1. ScCo₄Si₂ (space group P4₂/mnm): PBE largest spin moment on one atom 0.250 μB
2. Au₃InSn₄ (space group P3̄m1), -2.25% biaxial strain parallel to (112̄0), zero out-of-plane strain: PBEsol density of states within about 0.4 eV of the Fermi level 0.405 states/eV per atom, energy relative to the unstrained cell 11.60 meV/atom, mean in-plane stress, positive in tension -3.630 GPa